First-principles data

r2SCAN gives cubic AgS₂ (space group No. 205) an isotropic Poisson ratio (VRH) of 0.368, a longitudinal wave velocity of the polycrystalline aggregate of 4.350 km/s, a polycrystalline transverse sound velocity of 1.990 km/s and a Debye temperature ΘD from the average sound velocity of 246.9 K. r2SCAN gives orthorhombic VAu₂ (space group No. 71) (remark: not the ground state; doubtful: it relaxed to a cell whose proportions differ from the given one's by over 8%) an isotropic Poisson ratio (VRH) of 0.373, a longitudinal wave velocity of the polycrystalline aggregate of 3.598 km/s, a polycrystalline transverse sound velocity of 1.617 km/s and a Debye temperature ΘD from the average sound velocity of 212.4 K.